reaction 1/2 Al(CH3)3(g) + 1/2 [RhCl3]2(g) → Rh(s) + 1/2 AlCl3(g) + 3/2 CH3Cl(g) by r2SCAN+rVV10//rev-vdW-DF2 (remark: this method missed its lab check, putting depositions too far uphill) -> electronic reaction energy -2.87 eV, reaction free energy with each gas at 1 bar (200 °C) -3.27 eV, reaction free energy with each gas at 1 bar (300 °C) -3.36 eV, reaction free energy with each gas at 1 bar (400 °C) -3.44 eV
reaction Ru(CH2CHCHCH2)(PhEt)(g) + 32 O3(g) → Ru(s) + 12 CO2(g) + 32 O2(g) + 8 H2O(g), PhEt: ethylbenzene by optB88-vdW//rev-vdW-DF2 (remark: this method missed its lab check, putting depositions too far uphill) -> electronic reaction energy -110.53 eV, reaction free energy with each gas at 1 bar (200 °C) -123.13 eV, reaction free energy with each gas at 1 bar (300 °C) -125.88 eV, reaction free energy with each gas at 1 bar (400 °C) -128.55 eV
the reaction MoO2(acac)2(g) + 12/7 Al(CH3)3(g) → Mo(s) + 12/7 Al(acac)(CH3)2(g) + 2/7 Hacac(g) + 3/7 CHCCCH(g) + 2 H2O(g), Hacac: acetylacetone (enol), acac: acetylacetonate by rev-vdW-DF2 (remark: this method missed its lab check, putting depositions too far uphill) -> electronic reaction energy -0.40 eV, reaction free energy with each gas at 1 bar (200 °C) -1.40 eV, reaction free energy with each gas at 1 bar (300 °C) -1.62 eV, reaction free energy with each gas at 1 bar (400 °C) -1.82 eV
formation of solid Ir and gaseous 4 PF3 + 1/2 HCHO + 1/2 H2O from gas-phase IrH(PF3)4 + 1/2 HCOOH by r2SCAN+rVV10//rev-vdW-DF2 (remark: this method missed its lab check, putting depositions too far uphill) -> electronic reaction energy 3.22 eV, reaction free energy with each gas at 1 bar (200 °C) 0.32 eV, reaction free energy with each gas at 1 bar (300 °C) -0.23 eV, reaction free energy with each gas at 1 bar (400 °C) -0.77 eV
reaction MoI4(g) + 3/2 Si2H6(g) → MoSi2(s) + SiI4(g) + 9/2 H2(g) by rev-vdW-DF2 (remark: this method missed its lab check, putting depositions too far uphill) -> electronic reaction energy -3.70 eV, reaction free energy with each gas at 1 bar (200 °C) -5.00 eV, reaction free energy with each gas at 1 bar (300 °C) -5.24 eV, reaction free energy with each gas at 1 bar (400 °C) -5.48 eV
reaction Nb(N(CH3)2)5(g) + 2 SiH4(g) → NbSi2(s) + 5 CH3NCH2(g) + 13/2 H2(g) by r2SCAN+rVV10//rev-vdW-DF2 (remark: this method missed its lab check, putting depositions too far uphill) -> electronic reaction energy 5.30 eV, reaction free energy with each gas at 1 bar (200 °C) -1.32 eV, reaction free energy with each gas at 1 bar (300 °C) -2.50 eV, reaction free energy with each gas at 1 bar (400 °C) -3.69 eV